Computed values

When a CsHSe(11-20) slab in R3m (thickness t = 11.2 Å) is calculated with HLE17, the E_vac − E_CBM is 1.63 eV.

When Bi substituting for Sn (next to 3 S and 3 Se) in ZrSn2S2Se4 in P3m1 (1 in 8) is calculated with DFT-LDA (remark: doubtful), the total spin magnetic moment of the cell is 0.322 Bohr magnetons and the highest spin moment of any atom is 0.031 Bohr magnetons.

We ran HSE06 hybrid DFT on a neutral Ge_C center in Sn2Si3C2Ge3 in C2 (30-atom cell, chemical potentials of the pure elements) (remark: doubtful: it includes the strain energy of another functional's geometry) and found that its E_f is -0.41 eV.

We ran HSE06 hybrid DFT on a Rh_Ge center in α-cristobalite GeO2 (substitution level 1/8) and found that its computed gap between the highest occupied and lowest unoccupied levels is 2.377 eV, its total spin magnetic moment of the cell is 1 Bohr magnetons and its highest spin moment of any atom is 0.657 Bohr magnetons.

We ran DFT (PBEsol) on a LaAu2AgAl2(11-20) slab in P-3m1 (thickness t = 11.0 Å) and found that its surface energy σ is 1.19 J/m2.

We ran HSE06 hybrid DFT on a Tl2HSBr(100) slab in P2_1/m (thickness t = 6.0 Å) and found that its computed band gap is 2.98 eV.

We ran DFT (PBEsol) on an Au2CuZn4(0001) slab in R-3m (thickness t = 13.6 Å) and found that its work function φ is 4.19 eV.

When an In5GaSb6(100) slab in C2 (thickness t = 20.5 Å) is calculated with r2SCAN meta-GGA, the E_vac − E_CBM is 4.13 eV.

When an In3Ga2As2Sb3(11-20) slab in R3m (thickness t = 8.8 Å) is calculated with r2SCAN meta-GGA, the computed band gap is 1.03 eV.

We ran r2SCAN meta-GGA on a Cd_Si center in diamond cubic Si (substitution level 1/54) and found that its a-axis lattice constant is 5.461 Å, its avg. dopant–NN distance (4 neighbors) is 2.518 Å and its ΔV_atom/V_atom is 0.883 %.

When a Li_Ga center (5-fold site) in SrPtGa3 in C2/c (substitution level 1/18) is calculated with DFT (PBEsol), the energy of substitution is 0.77 eV.

When In2Ga2AlAs5 in I-4m2 is calculated with DFT (PBEsol), the frequency of the lowest Γ-point optical mode (negative values denote imaginary frequencies) is 45.73 cm^-1.